Relaxed structures from a DFT study of the aqueous cleavage of the Si-N bond of Si(NH2)(OH)2-NH2 (a cluster model of silicon nitride) by HF with HCl; 3 further explicit waters, its parts already together

They can include metastable forms and fragments. Learned potentials proposed many of the starting structures.

The reactants' complex (1 Cl, 1 F, 14 H, 2 N, 5 O and 1 Si atoms, singlet), relaxed in B3LYP-D4 in a continuum of water:
24
pbc="F F F"
N 0.59 0.295 -3.498
Si -0.034 0.138 -1.949
O -1.453 -0.63 -2.028
O 0.043 1.544 -1.168
N 1.042 -1.004 -0.962
F -3.178 -0.52 -0.073
Cl 0.299 -2.358 1.872
O -0.085 1.751 1.465
O -1.891 -0.203 1.878
O 1.971 0.263 2.344
H 0.366 -0.361 -4.243
H 1.42 0.846 -3.7
H -2.111 -0.608 -1.285
H -0.004 1.639 -0.174
H 1.239 -1.866 -1.487
H 0.655 -1.324 -0.043
H -2.59 -0.37 0.834
H 1.523 -0.615 2.295
H 0.718 1.306 1.853
H -0.132 2.637 1.856
H -1.322 0.606 1.763
H -1.238 -0.952 1.926
H 2.214 0.369 3.277
H 1.958 -0.583 -0.753

The products' complex (1 Cl, 1 F, 14 H, 2 N, 5 O and 1 Si atoms, singlet), relaxed in B3LYP-D4 in a continuum of water:
24
pbc="F F F"
N 1.366 -0.414 0.869
Si 1.088 1.39 0.212
O 2.331 1.842 1.223
O 1.388 0.789 -1.319
N -2.151 -0.354 -0.959
F 0.842 2.979 -0.356
Cl -0.778 -2.984 0.18
O -0.491 1.275 0.79
O 0.777 -1.749 -2.391
O -1.645 -0.77 2.436
H 2.297 -0.759 0.612
H 0.692 -1.117 0.528
H 2.549 2.785 1.197
H 1.339 1.448 -2.028
H -0.98 2.113 0.783
H -3.159 -0.255 -0.796
H -1.946 -0.192 -1.951
H 0.999 -0.865 -2.027
H -1.629 0.327 -0.373
H -1.278 0.002 1.961
H -1.424 -1.523 1.851
H 1.32 -0.449 1.892
H 0.331 -2.205 -1.65
H -1.836 -1.313 -0.685

An intermediate (1 Cl, 1 F, 14 H, 2 N, 5 O and 1 Si atoms, singlet), relaxed in B3LYP-D4 in a continuum of water:
24
pbc="F F F"
N -0.294 2.009 0.369
Si 0.743 0.722 -0.676
O 1.381 2.037 -1.464
O -0.626 -0.035 -1.241
N 1.776 -0.525 -1.773
F 0.089 0.042 2.941
Cl -3.286 0.637 0.238
O 1.507 0.107 0.65
O -0.78 -2.634 -0.109
O -1.684 -1.277 2.056
H -0.668 2.748 -0.236
H -1.112 1.604 0.846
H 2.047 1.907 -2.154
H -1.506 0.223 -0.871
H 0.121 -2.99 -0.049
H 1.585 -1.495 -1.499
H 2.789 -0.395 -1.68
H 1.079 0.185 1.53
H -2.284 -0.664 1.555
H -1.307 -1.866 1.347
H -0.708 -0.548 2.558
H 0.277 2.482 1.077
H 1.558 -0.459 -2.773
H -0.693 -1.814 -0.642

An intermediate (1 Cl, 1 F, 14 H, 2 N, 5 O and 1 Si atoms, singlet), relaxed in B3LYP-D4 in a continuum of water:
24
pbc="F F F"
N -1.532 -1.95 1.33
Si -0.218 -1.454 -0.007
O -1.352 -0.76 -0.979
O 0.616 -0.664 1.161
N 1.092 -1.11 -1.384
F 0.076 -3.055 -0.213
Cl -3.448 0.677 0.761
O 1.052 1.848 -1.362
O -1.053 2.649 0.187
O 2.733 0.929 0.576
H -2.173 -2.677 0.996
H -1.099 -2.306 2.189
H -2.144 -0.366 -0.538
H 1.42 -0.12 0.957
H 1.223 2.543 -2.016
H 1.163 -0.095 -1.567
H 0.832 -1.555 -2.27
H -1.792 2.023 0.38
H 0.258 2.144 -0.848
H 2.251 1.425 -0.13
H 2.888 1.574 1.282
H -2.122 -1.142 1.589
H 2.031 -1.448 -1.151
H -0.703 2.889 1.059

An intermediate (1 Cl, 1 F, 14 H, 2 N, 5 O and 1 Si atoms, singlet), relaxed in B3LYP-D4 in a continuum of water:
24
pbc="F F F"
N -0.557 2.476 1.09
Si -0.254 0.58 0.864
O 0.94 0.723 1.991
O -1.862 0.353 1.095
N 0.264 0.823 -0.871
F 2.735 0.116 -1.243
Cl -2.552 -2.516 0.019
O 0.06 -1.218 0.704
O 2.253 -2.048 -0.124
O -1.333 -0.958 -2.465
H -0.888 2.675 2.041
H 0.288 3.044 0.958
H 1.381 -0.092 2.275
H -2.245 -0.532 0.898
H 0.989 -1.622 0.377
H -0.295 0.203 -1.502
H 0.153 1.776 -1.233
H 2.875 -2.207 0.603
H -0.7 -1.807 0.428
H -1.811 -1.484 -1.784
H -2.032 -0.492 -2.95
H -1.272 2.846 0.455
H 1.299 0.555 -1.03
H 2.564 -1.192 -0.594

An intermediate (1 Cl, 1 F, 14 H, 2 N, 5 O and 1 Si atoms, singlet), relaxed in B3LYP-D4 in a continuum of water:
24
pbc="F F F"
N 0.028 -1.438 -0.161
Si 0.939 0.214 -0.75
O -0.519 0.769 -1.539
O 0.44 0.918 0.806
N 2.521 -0.523 0.16
F 1.399 -0.704 -2.125
Cl -1.276 -2.084 2.919
O 1.93 1.57 -1.165
O -1.779 0.635 1.829
O -2.935 0.47 -0.459
H -0.875 -1.514 -0.637
H -0.179 -1.531 0.847
H -3.497 1.224 -0.693
H 0.761 1.827 0.896
H 1.47 2.189 -1.746
H 2.957 -1.288 -0.364
H 2.329 -0.872 1.104
H -0.797 0.805 1.404
H -2.374 0.558 1
H -2.067 0.616 -0.937
H -0.547 0.52 -2.474
H 0.554 -2.276 -0.427
H 3.235 0.205 0.259
H -1.718 -0.287 2.249

An intermediate (1 Cl, 1 F, 14 H, 2 N, 5 O and 1 Si atoms, singlet), relaxed in B3LYP-D4 in a continuum of water:
24
pbc="F F F"
N -0.65 -1.59 0.14
Si -0.873 0.138 -0.744
O 0.248 -0.333 -1.965
O -1.789 0.716 0.595
N -1.142 1.845 -1.662
F -2.224 -0.483 -1.563
Cl 1.893 -2.085 2.328
O 0.587 0.846 0.128
O 0.701 0.77 2.742
O 2.913 -0.341 -0.052
H -1.476 -1.835 0.693
H 0.155 -1.647 0.788
H -0.171 -0.779 -2.713
H -2.736 0.54 0.511
H 1.485 0.428 -0.069
H -1.114 1.745 -2.681
H -2.04 2.276 -1.424
H 1.064 -0.15 2.77
H 3.017 -0.885 -0.848
H -0.166 0.712 3.173
H 2.72 -0.984 0.675
H -0.516 -2.341 -0.543
H -0.416 2.525 -1.416
H 0.531 0.912 1.135

An intermediate (1 Cl, 1 F, 14 H, 2 N, 5 O and 1 Si atoms, singlet), relaxed in B3LYP-D4 in a continuum of water:
24
pbc="F F F"
N 0.179 -1.668 0.515
Si 1.266 -0.568 1.314
O 1.946 0.686 0.393
O 1.502 -0.529 2.967
N -0.226 0.671 1.639
F 2.613 -1.577 1.036
Cl -1.915 2.592 -0.68
O -2.856 -0.051 -2.117
O -0.247 -0.842 -2.137
O 0.64 1.427 -1.755
H 0.505 -2.63 0.428
H -0.803 -1.673 0.789
H 2.846 0.491 0.086
H 2.244 -1.071 3.274
H -0.946 0.25 2.235
H -0.712 1.026 0.801
H -1.226 -0.68 -2.169
H 0.105 1.501 2.14
H -3.438 -0.555 -1.528
H -2.676 0.792 -1.637
H 0.266 0.432 -2.013
H -0.08 -1.204 -1.218
H 1.192 1.254 -0.924
H -0.178 1.928 -1.438

An intermediate (1 Cl, 1 F, 14 H, 2 N, 5 O and 1 Si atoms, singlet), relaxed in B3LYP-D4 in a continuum of water:
24
pbc="F F F"
N -1.255 -2.25 -1.739
Si -0.792 -0.959 -0.74
O -1.76 0.319 -0.251
O 0.876 -0.739 -0.266
N -0.379 0.117 -2.323
F -1.035 -1.844 0.675
Cl 2.274 1.718 -1.164
O 0.5 1.247 3.04
O -0.189 2.503 0.71
O 1.608 -0.966 2.077
H -1.58 -3.132 -1.354
H -1.28 -2.233 -2.754
H -2.257 0.148 0.563
H 1.171 -0.902 0.764
H 0.129 0.987 -2.11
H -1.24 0.386 -2.81
H 0.261 1.758 2.222
H 0.201 -0.383 -3.006
H 1.421 0.047 -0.608
H 0.609 2.399 0.145
H -0.817 1.843 0.346
H 1.099 1.824 3.538
H 1.221 -1.732 2.53
H 1.215 -0.154 2.517
